Simulation summary

Crystal, Space group, Case, Method, Remark, Result
MnP-type NiSi, Pnma, V_Ni center, DFT-PBEsol, not checked against measurements, relaxation volume -4.5 Å³; slope of the formation energy with tensile biaxial strain in the (001) plane 61 meV/%; slope of the formation energy with tensile strain under uniaxial stress along [100] 3 meV/%
4H-SiC, -, "Si_i center, ground-state configuration in each charge state", DFT-r2SCAN, not checked against measurements, "relaxation volume (charge +2, Fermi level at the valence band top) 11.9 Å³; relaxation volume (charge +2, Fermi level at the conduction band bottom) 12.6 Å³; slope of the formation energy with tensile biaxial strain in the (001) plane (charge +2, Fermi level at the valence band top) -293 meV/%; slope of the formation energy with tensile strain under uniaxial stress along [100] (charge +2, Fermi level at the valence band top) -117 meV/%"
MgO, Fm-3m, "Hg_Mg center, ground-state configuration in each charge state", DFT-HSE06, not checked against measurements, "relaxation volume (charge +1, Fermi level at the valence band top) 10.7 Å³; relaxation volume (charge +1, Fermi level at the conduction band bottom) 21.1 Å³"
diamond cubic Si, Fd-3m, "C on Si's site next to interstitial Cr, in its lowest form at each charge", DD-r2SCAN, the pair may not be bound, "relaxation volume (charge +1, Fermi level at the valence band top) -14.7 Å³; relaxation volume (charge +1, Fermi level at the conduction band bottom) -17.4 Å³; slope of the formation energy with tensile biaxial strain in the (001) plane (charge +1, Fermi level at the valence band top, minimum over orientations) 97 meV/%; slope of the formation energy with tensile biaxial strain in the (001) plane (charge +1, Fermi level at the valence band top, maximum over orientations) 150 meV/%; slope of the formation energy with tensile strain under uniaxial stress along [110] (charge +1, Fermi level at the valence band top, minimum over orientations) 45 meV/%; slope of the formation energy with tensile strain under uniaxial stress along [110] (charge +1, Fermi level at the valence band top, maximum over orientations) 85 meV/%"
RhSi, P213, off-center O on Rh's site, DFT-r2SCAN, -, relaxation volume (216-site supercell) 0.1 Å³; distance from the defect atom to the nearest Si atom 1.82 Å; displacement of the O defect atom from the center of its site 1.09 Å; Bader charge of the O defect atom -1.74 e
RhAl, Pm-3m, off-center C on Rh's site, DFT-r2SCAN, -, relaxation volume (216-site supercell) 0.9 Å³; distance from the defect atom to the nearest Al atom 2.00 Å; displacement of the C defect atom from the center of its site 1.13 Å; Bader charge of the C defect atom -2.43 e
3C-GaP, -, "Co_Ga center, ground-state configuration in each charge state", DFT-r2SCAN, not checked against measurements, "relaxation volume (charge 0) -6.7 Å³; slope of the formation energy with tensile biaxial strain in the (001) plane (charge 0) 42 meV/%; slope of the formation energy with tensile strain under uniaxial stress along [110] (charge 0, minimum over orientations) 21 meV/%; slope of the formation energy with tensile strain under uniaxial stress along [110] (charge 0, maximum over orientations) 21 meV/%"
wurtzite AlN, P63mc, "Sb_i center, at the lowest point of the migration energy curve", DFT-PBEsol, depends on the cell's size; a rival form or path lies close; not checked against measurements, "relaxation volume (charge -1, Fermi level at the valence band top) 28.4 Å³; relaxation volume (charge -1, Fermi level at the conduction band bottom) 21.8 Å³"
beta-Si3N4, -, "B_Si–O_i pair, ground-state configuration in each charge state", DFT-HSE06, not checked against measurements, "relaxation volume (charge -1, Fermi level at the valence band top) -4.9 Å³; relaxation volume (charge -1, Fermi level at the conduction band bottom) -7.2 Å³; slope of the formation energy with tensile biaxial strain in the (001) plane (charge -1, Fermi level at the valence band top) 152 meV/%; slope of the formation energy with tensile strain under uniaxial stress along [100] (charge -1, Fermi level at the valence band top, minimum over orientations) -8 meV/%; slope of the formation energy with tensile strain under uniaxial stress along [100] (charge -1, Fermi level at the valence band top, maximum over orientations) 86 meV/%"
zircon-type HfSiO4, -, "N_O center, ground-state configuration in each charge state", DFT-r2SCAN, not checked against measurements, "relaxation volume (charge -1, Fermi level at the valence band top) 3.3 Å³; relaxation volume (charge -1, Fermi level at the conduction band bottom) -0.7 Å³; slope of the formation energy with tensile biaxial strain in the (001) plane (charge -1, Fermi level at the valence band top) -46 meV/%; slope of the formation energy with tensile strain under uniaxial stress along [100] (charge -1, Fermi level at the valence band top, minimum over orientations) -23 meV/%; slope of the formation energy with tensile strain under uniaxial stress along [100] (charge -1, Fermi level at the valence band top, maximum over orientations) -20 meV/%"
β-Ga2O3, C2/m, "Li on Ga's site next to a vacancy of O, in its lowest form at each charge", DFT-HSE06, not checked against measurements, relaxation volume (charge 0) 1.5 Å³; slope of the formation energy with tensile biaxial strain in the (001) plane (charge 0) -14 meV/%; slope of the formation energy with tensile strain under uniaxial stress along [100] (charge 0) 36 meV/%
zircon-type ZrSiO4, -, "N_O center, ground-state configuration in each charge state", DD-r2SCAN, not checked against measurements, "relaxation volume (charge -1, Fermi level at the valence band top) 3.3 Å³; relaxation volume (charge -1, Fermi level at the conduction band bottom) -1.0 Å³; slope of the formation energy with tensile biaxial strain in the (001) plane (charge -1, Fermi level at the valence band top) -45 meV/%; slope of the formation energy with tensile strain under uniaxial stress along [100] (charge -1, Fermi level at the valence band top, minimum over orientations) -22 meV/%; slope of the formation energy with tensile strain under uniaxial stress along [100] (charge -1, Fermi level at the valence band top, maximum over orientations) -20 meV/%"
VSi2, P6222, V vacancy, DFT-r2SCAN, -, relaxation volume (243-site supercell) -2.0 Å³; distance from the vacant site to the nearest Si atom 2.40 Å
Ag, Fm-3m, Ag vacancy at the intrinsic stacking fault on (111), r2SCAN (VASP), -, relaxation volume (far from the fault) -5.1 Å³
c-BN, -, "C_N–V_N pair, ground-state configuration in each charge state", DFT-r2SCAN, not checked against measurements, "relaxation volume (charge 0) 0.9 Å³; slope of the formation energy with tensile biaxial strain in the (001) plane (charge 0, minimum over orientations) -45 meV/%; slope of the formation energy with tensile biaxial strain in the (001) plane (charge 0, maximum over orientations) -15 meV/%; slope of the formation energy with tensile strain under uniaxial stress along [110] (charge 0, minimum over orientations) -35 meV/%; slope of the formation energy with tensile strain under uniaxial stress along [110] (charge 0, maximum over orientations) -8 meV/%"
Al3Ti, I4/mmm, "Cl_i center, lowest-energy site, Cl coordinated by 3 Al and 2 Ti, host Al pushed off lattice sites", DFT-r2SCAN, "rough, from a coarse k-mesh", relaxation volume 24.8 Å³